With HSE, we obtain for Al on Ga's site next to Be on Ga's site in β-Ga2O3 (space group C2/m) (charge +1, spin 1, on the Ga site with 4 O at a mean 1.84 Å and the Ga site with 6 O at a mean 2.00 Å, about C1 symmetry, nucleus: O with 1 Be at 1.80 Å and 2 Ga at 2.16 to 2.18 Å, with the most spin) a local p-channel spin population (PAW-sphere projection) of 0.736 electrons.

Calculations on the gallium–silicon complex (Ga_{Al}–Si_{Al}) in theta-Al2O3 (charge 0, spin 1/2, on the Al site with 4 O at a mean 1.77 Å and the Al site with 4 O at a mean 1.77 Å, about C1 symmetry, nucleus: O with 1 Ga at 1.90 Å and 3 Al at 1.91 to 1.94 Å, 3.37 Å from the atom with the most spin) with HSE (remark: this charge is never the stable one) yield a local p-channel spin population (PAW-sphere projection) of 0.038 electrons.